Simulation summary

compound; system; theory; remark; result
gas-phase reaction Al(C2H5)2F → AlH(C2H5)F + C2H4; -; rev-vdW-DF2//PBE0-D3(BJ); the same calculation in ωB97M-V missed its lab check on main-group barriers; enthalpy of activation at 298 K for a single step 120.3 kJ/mol
amorphous Ga-Zn oxide (Ga:Zn = 1:1); Zn atom (bonded to 4 O at 1.92 to 2.12 Å), defect-free, quenched sample 2; r²SCAN with semicore states; "such values missed their lab check; a learned potential made the glass; the sign means little, as η is near 1"; ⁶⁷Zn NQCC (C_Q) -24.2 MHz
gaseous W(NH2)2; name: diamidotungsten; r²SCAN-D4//ωB97X-D3(BJ); "not checked against measurements; a ground state's spin is unsure"; "vertical ionization potential 7.34 eV; adiabatic ionization potential 6.38 eV; vertical first electron affinity 0.43 eV; EA_ad 0.46 eV"
wurtzite AlN with substitutional Ca on 12.5% of cations, charge-compensated by N vacancies on 4.17% of the N sublattice; stress-free, Al₄₂Ca₆N₄₆ SQS supercell, one configuration, monodomain; DFT (r2SCAN); the same calculation in r2SCAN+rVV10 missed its lab check; "d33 piezoelectric coefficient 8.5 pm/V; d31 piezoelectric coefficient -3.5 pm/V; d15 piezoelectric coefficient -4.1 pm/V; d33,f (clamped film, along c) 5.94 pm/V"